## BaLaAg3 (space group Cmcm)
r2SCAN results
formation energy: -0.26 eV/atom

## monoclinic CaLa7Sc8O24 (space group Pm)
r2SCAN results
Fermi-level density of states: 0.44 per eV per atom

## tetragonal PdIn4 (space group I4/mmm)
r2SCAN results
Drude plasma frequency: 7.16 eV
vF,rms: 10.5 ×10⁵ m/s
electrical resistivity times electron MFP: 10.5 ×10⁻¹⁶ Ω m²
smallest principal plasma frequency: 7.09 eV
largest principal value of ωp: 7.20 eV
resistivity–mean free path product along the best axis: 10.5 ×10⁻¹⁶ Ω m²

## NaCl-type TmAs
HSE06 results
remark: 4f levels left out
computed energy gap: 0.00 eV

## tetragonal Ti2Pd9Al (space group P4/mmm)
r2SCAN results
cell volume per atom: 14.7 Å³ per atom

## orthorhombic ZrW2O8 (space group Pmn2_1)
r2SCAN results
average net Bader charge per Zr atom: 2.79 e
average net Bader charge per W atom: 3.03 e
average net Bader charge per O atom: -1.11 e

## tetragonal Fe2Co2NiIrAl2 (space group P-4m2)
r2SCAN results
average atomic basin volume of iron from Bader analysis: 10.6 Å3
average atomic basin volume of cobalt from Bader analysis: 13.7 Å3
average atomic basin volume of nickel from Bader analysis: 15.5 Å3
average atomic basin volume of iridium from Bader analysis: 22.8 Å3
average atomic basin volume of aluminum from Bader analysis: 5.4 Å3

## Ca3Ga3Ge2 (space group Cmcm)
r2SCAN results
ρλ product along the least favorable axis: 63.6 ×10⁻¹⁶ Ω m²